{"formula": "TiTaGeSi3", "sg": "C2, #5", "xc": "PBEsol+DMFT", "largest screened d-shell local moment in the paramagnetic phase [μB]": 0.064, "largest equal-time local magnetic moment of any d shell [μB]": 1.625, "quasiparticle mass enhancement 1/Z": 1.050}
{"formula": "Mo2Ta2C3", "sg": "R3m, #160", "xc": "DFT (PBEsol)", "density of states N(E) averaged over approximately EF ± 0.2 eV [states/eV per atom]": 0.452}
{"formula": "Pt4Sn", "sg": "I4/m", "xc": "HSE12s", "remark": "without LO-TO splitting", "maximum zone-center phonon frequency (no LO-TO splitting) [cm⁻¹]": 160}
{"formula": "GaInCdSe2Te2", "sg": "C2, #5", "case": "-1.2% uniaxial strain along [001]", "xc": "DFT (PBEsol)", "lowest optical phonon frequency at Γ (imaginary shown as negative) [cm⁻¹]": 47.89}
{"formula": "beta-selenium(IV) oxide", "sg": "Pmc21, #26", "case": "-0.8% biaxial strain in the (001) plane", "xc": "GW (G₀W₀@r2SCAN)", "calculated VBM–CBM gap [eV]": 5.77}
{"formula": "SrCa2PbTe3Se", "sg": "Pm", "xc": "r2SCAN-L", "calculated VBM–CBM gap [eV]": 2.33}
{"formula": "NiCoIr2Ge8", "sg": "I4/mmm, #139", "xc": "DFT (PBEsol)", "volume [A^3/atom]": 16.0}
{"formula": "Sn2LaNaO6", "sg": "R3, #146", "xc": "DFT (PBEsol)", "remark": "doubtful: the cell is unstable against strain in DFT", "second-order elastic constant C11 [GPa]": 245.4, "second-order elastic constant C12 [GPa]": 134.7, "second-order elastic constant C13 [GPa]": 86.53, "second-order elastic constant C33 [GPa]": 174.6, "second-order elastic constant C44 [GPa]": -311.5}
{"formula": "Cd2Be2S3Se", "sg": "P3m1, #156", "xc": "evGW@r2SCAN", "calculated lowest direct band-gap energy E_dir [eV]": 2.552}
{"formula": "SrCaFe4Ge4", "sg": "Cmmm", "xc": "DFT (r2SCAN)", "ρ [g/cm³]": 5.822, "mean nearest-neighbour (NN) spacing [angstrom]": 2.587, "cell parameter a [angstrom]": 5.691, "unit cell dimension b [angstrom]": 10.99, "lattice parameter c [angstrom]": 5.850, "avg. NN distance at the Fe site (4 neighbors) [angstrom]": 2.450}
{"formula": "ScAlIn", "sg": "F-43m", "xc": "MS-PBEl", "density of states N(E) averaged over approximately EF ± 0.2 eV [states/eV per atom]": 0.656, "average Fermi velocity [10⁵ m/s]": 4.450}
{"formula": "VSeBr", "sg": "P21/m", "case": "at 4 GPa", "xc": "rVV10", "remark": "doubtful: it relaxed to a cell whose proportions differ from the given one's by over 8%", "volume [A^3/atom]": 20.2}
{"formula": "Cd2Mg2Cs4As3P", "sg": "Fmm2, #42", "xc": "DFT (PBEsol)", "electron band mass [m_0]": 0.18}
{"formula": "Al2ScN3", "sg": "P-6m2, #187", "case": "-0.75% uniaxial strain along [1-100]", "xc": "hybrid DFT (HSE06)", "cell parameter a [angstrom]": 3.453, "lattice parameter c [angstrom]": 12.71, "ρ [g/cm³]": 3.546, "mean nearest-neighbour (NN) spacing [angstrom]": 1.988, "minimum distance from Al to its nearest neighbors [angstrom]": 1.968, "longest Al bond length in the first coordination shell [angstrom]": 2.186}
{"formula": "CaBa2B2Se4S2", "sg": "P-1, #2", "xc": "HISS", "calculated VBM–CBM gap [eV]": 3.11}
{"formula": "scheelite-type BaWO4", "sg": "I41/a", "case": "+3.6% shear strain between [110] and [001]", "xc": "hybrid DFT (HSE06)", "lowest optical phonon frequency at Γ (imaginary shown as negative) [cm⁻¹]": 63.92}
{"formula": "Al3Zn2NiY3", "sg": "P-62m, #189", "xc": "DFT (r2SCAN)", "electrical resistivity at 300 K [μΩ cm]": 49.6}
{"formula": "Cu2ZrGe", "sg": "P63/mmc, #194", "xc": "r2SCAN+SOC", "volume [A^3/atom]": 15.1}
{"formula": "CuPt-ordered In0.5Ga0.5P", "sg": "R3m, #160", "xc": "OFR2", "structural energy difference relative to the P-4m2 form [meV/atom]": 11.79}
{"formula": "VMnIrNi", "sg": "Pmmm", "case": "-2% uniaxial strain along [100]", "xc": "r2SCAN+rVV10", "remark": "doubtful", "net magnetization [Bohr magnetons per atom]": 0.59}
{"formula": "CuPt4", "sg": "I4/mmm, #139", "xc": "optB88-vdW", "formation enthalpy [eV/atom]": -0.05}
{"formula": "Ta2Ge3", "sg": "I4/mmm, #139", "xc": "PET-OMat-S (machine-learned potential)", "second-order elastic constant C44 [GPa]": 58.42, "Poisson's ratio (Voigt–Reuss–Hill average)": 0.302, "longitudinal sound speed in the polycrystalline material [km s⁻¹]": 4.469, "speed of sound (shear waves, polycrystal) [km s⁻¹]": 2.379, "Debye temperature derived from elastic moduli [K]": 309.3}
{"formula": "ZnHg2Cd2Se5", "sg": "R3m, #160", "xc": "DFT (PBEsol)", "calculated VBM–CBM gap [eV]": 0.00}
{"formula": "CuCs5O2Te", "sg": "P4/mmm, #123", "case": "at 0.5 GPa", "xc": "DFT (r2SCAN)", "calculated lowest direct band-gap energy E_dir [eV]": 0.972}